First-principles data

We ran r2SCAN meta-GGA on CoScO3 (No. 161) and found that its net magnetic moment is 0.00 μB/atom.